Computed values

[PBE] trigonal BaTaNbO6 (P312): volume = 16.0 Å³ per atom